Simulation summary

| Compound | Symmetry | Theory | Result |
|---|---|---|---|
| Li5Ta6Se12 | No. 162 | DFT-r2SCAN | largest {hkl} Wulff area fraction 52 %; equilibrium morphology flatness 2.56; elongation of the equilibrium morphology 1; degree of sphericity of the equilibrium crystal habit 0.81 |
| RbTi2W5Bi | No. 129 | r2SCAN+rVV10 | largest {hkl} Wulff area fraction 90 %; equilibrium morphology flatness 17.75; elongation of the equilibrium morphology 1; degree of sphericity of the equilibrium crystal habit 0.32 |
| CsGe8Nb32Te32 | No. 83 | r2SCAN+rVV10 | largest {hkl} Wulff area fraction 73 %; equilibrium morphology flatness 1; elongation of the equilibrium morphology 8.3; formation energy of a 5 nm nanoparticle -0.539 eV atom⁻¹ |
| CsSc13Ti6S32 | No. 10 | r2SCAN+rVV10 | largest {hkl} Wulff area fraction 77 %; equilibrium morphology flatness 6.2; elongation of the equilibrium morphology 1.02; formation energy of a 5 nm nanoparticle -1.850 eV atom⁻¹ |